Calculated properties

Task: estimate the PBE result for rhombohedral FeCoSi4 (R-3m, no. 166) ((0001)-plane biaxial strain: -2.4%).
Answer: computed bandgap 0.00 eV

Q: What does r2SCAN give for 21R-ZnS (starting from R3m structure 1)?
A: The formation enthalpy is -0.98 eV/atom.
Experiment gives ZnS (phase not stated) a formation enthalpy of -1.0451 eV/atom (298 K).

Q: What does PBEsol give for LiNbO3 (C2/m)?
A: The a-axis length is 5.026 Å, the b lattice parameter is 9.624 Å, the unit cell dimension c is 5.046 Å, the ρ_calc is 4.110 g/cm^3, the mean nearest-neighbour (NN) spacing is 1.968 Å and the lattice parameter β (conventional cell) is 101.8 deg.
Measurements on LiNbO3 (R3c) find a density of 4700 kg/m³ (single crystal, trigonal 3m).

Task: estimate the PBEsol result for monoclinic HfZrO4 (Pc, no. 7) (pressure: 12 GPa).
Answer: atomic volume 10.7 A^3/atom

Task: estimate the r2SCAN result for Heusler LiAg2In (Fm-3m, no. 225) (remark: without LO-TO splitting).
Answer: highest-frequency Γ mode without LO–TO splitting 294 cm⁻¹

Task: estimate the PBE result for monoclinic TiNbCo2Si2 (P21/m, no. 11).
Answer: formation enthalpy -0.78 eV/atom

Task: estimate the PET-MAD-S 1.6 (machine-learned potential) result for TaNbMoSi6 (P2).
Answer: formation enthalpy -0.46 eV/atom

Task: estimate the PBEsol result for trigonal Co2NiGe6 (P-3m1, no. 164) (pressure: 12 GPa).
Answer: density of states within about 0.2 eV of the Fermi energy 0.250 states/eV per atom